Calculated properties

We ran ωB97M-V/SMD//B3LYP-D4 with no outer waters on aqueous [Au(SO4)(OH)(H2O)2] (square planar, singlet, ligand bound by 1 sulfuryl O; ligand, in any protonation state: sulfate) and found that its intrinsic atomic orbital charge on Au is 1.50 e, its intrinsic atomic orbital charge on the SO4 ligand is -1.43 e, its mean intrinsic atomic orbital charge per water ligand is 0.19 e, its intrinsic atomic orbital charge on the hydroxide ligand is -0.46 e and its intrinsic atomic orbital charge on the most positive H is 0.466 e.